We ran DFT-r2SCAN on a (100)-oriented surface of Gd₂Cu₂In [P4/mbm, no. 127] (terminated by Gd over Cu) and found that its workfunction is 3.1 eV.
We ran DFT-r2SCAN on a (11-20)-oriented surface of Ca₂Ni₁₂P₇ [P-6, no. 174] (terminated by P (out of NiP) over 2 Ni) and found that its workfunction is 4.9 eV.
When the (001) surface of Ni4GeSi3 [P21/m] (ending in Si over Ni, Ni, Si and Si) is calculated with DFT-r2SCAN, the workfunction is 4.5 eV.
When a (001)-oriented surface of MnV₅O₁₂ [C2, no. 5] (terminated by O over MnV₂O₂) is calculated with DFT-r2SCAN, the workfunction is 4.5 eV.
When a (100)-oriented surface of Co₂VSn [Fm-3m, no. 225] (terminated by VSn over 2 Co) is calculated with DFT-r2SCAN, the workfunction is 4.2 eV.
We ran DFT-r2SCAN on the (001) surface of Ti3C2O [C2/m] (ending in half a plane of CO2 over 3 Ti) and found that its workfunction is 4.8 eV.
When the (100) surface of PdP2 [C2/c] (ending in P over Pd) is calculated with DFT-r2SCAN, the workfunction is 5.2 eV.
When a (100)-oriented surface of Ti₅Ge₄ [Pnma, no. 62] (terminated by 2 Ti over Ge) is calculated with DFT-r2SCAN, the workfunction is 3.6 eV.
We ran DFT-r2SCAN on a (101)-oriented surface of La₂Rh₃Sn₅ [Ibam, no. 72] (terminated by Rh over Sn) and found that its workfunction is 4.0 eV.
When a (103)-oriented surface of Ti₂Cu [I4/mmm, no. 139] (terminated by Ti₂Cu over Ti₂Cu) is calculated with DFT-r2SCAN, the workfunction is 4.2 eV.
We ran DFT-r2SCAN on a (100)-oriented surface of TlNiO₃ [Pnma, no. 62] (terminated by 2 O over TlO) and found that its workfunction is 6.1 eV.
When a (11-21)-oriented surface of ScRhGe [P-62m, no. 189] (terminated by 2 Ge over 2 Sc) is calculated with DFT-r2SCAN, the workfunction is 4.1 eV.
When a (201)-oriented surface of Ag₃VSe₂S₂ [Cmm2, no. 35] (terminated by 3 Ag over Se) is calculated with r2SCAN+rVV10, the workfunction is 6.0 eV.
When a (031)-oriented surface of Co₆Ge₂B [Amm2, no. 38] (terminated by Co over Co and Co) is calculated with DFT-r2SCAN, the workfunction is 4.4 eV.
When a (10-10)-oriented surface of Y₃Mg₃RhPtCu [P-6, no. 174] (terminated by Mg over Pt) is calculated with DFT-r2SCAN, the workfunction is 3.5 eV.
When a (100)-oriented surface of CaMg₄Ag [Pmma, no. 51] (terminated by half a layer of Mg over Mg and CaMgAg) is calculated with DFT-r2SCAN, the workfunction is 3.3 eV.